## amorphous indium-gallium oxide (1:1 In:Ga), O atom (neighbours Ga at 1.82 Å (which has 4 O), Ga at 1.84 Å (4 O), In at 2.24 Å (6 O); 1.98 Å from the defect) at an O vacancy (charge +2; the missing O was bonded to 1 In and 2 Ga; nearest metals Ga at 2.2 Å, Ga at 2.3 Å, In at 2.5 Å, Ga at 2.8 Å and Ga at 3.6 Å), 1 eV line broadening, absolute energy scale set by the measured peak of ZnO
LAK with a full core hole on r²SCAN geometries results
remark: such values missed their lab check; a learned potential made the glass
onset energy of the oxygen K-edge NEXAFS spectrum at the 0.25 Mb level: 532.47 eV
center of mass of the O K-edge XAS spectrum between 528 and 548 eV: 538.70 eV
photon energy of the 1st of 2 absorption maxima at the oxygen K edge: 534.5 eV
energy of the 2nd of 2 maxima in the oxygen K-edge X-ray absorption spectrum: 537.8 eV

## β-Si3N4 [P63/m], Ge on Si's site next to interstitial H, net spin 0 μB at charge +1 and 1 μB at charge 0
r2SCAN results
remark: it has rearranged away from the named sites; one charge is never the lowest (negative U); such values missed their lab check
energy released on relaxing charge state +1 from the equilibrium geometry of charge state 0 to its own: 2.99 eV

## Si-rich a-SiN:H with 13 at.% H (Si₅₂N₅₆H₁₆ model), reaction Si-Si + HCl → Si-Cl + H-Si of one molecule with one Si-Si bond, single 2.43 Å Si–Si bond, a low-TS choice, attacked Si linked to 3 N and 1 Si, leaving Si linked to 1 H, 2 N and 1 Si at angles of 106°, 110° and 117° to the bond
r²SCAN+rVV10 results
remark: not checked against measurements; the glass is a bond-switching model
pre-reaction complex (PRC) formation energy from the free gas molecule and the empty glass host: -0.46 eV

## stibnite Sb2S3 [Pnma], N on S's site, on the 4c site with 3 Sb neighbours at a mean 2.75 Å, with the pure elements as reservoirs
rev-vdW-DF2 with HSE06 band edges results
remark: a lower state may be missing; not checked against measurements
ΔH_f (E_F = E_VBM + E_g/2): 1.99 eV
favoured charge state with the Fermi energy at the middle of the band gap: -1 e